Calculations on Na2AgUCl8 [P2/m] with r2SCAN+U yield a conduction-band density-of-states effective mass of 18 m₀, an effective conduction band density of states (300 K) of 1.9e+21 cm⁻³, an energy separation to the next conduction band of the same spin of 0.00 eV, a hole effective mass mh* of 2.7 m₀, a valence band DOS mass of 5.0 m₀ and a valence band effective density of states Nv at room temperature of 2.8e+20 cm⁻³.